- Mg2Ag5Au5 in C2/m: r2SCAN σ_abs/V for a small spherical nanoparticle in water at λ = 400–700 nm 32 μm²/μm³, σ_abs/V for a small spherical nanoparticle in water at λ = 700–1350 nm 1.3 μm²/μm³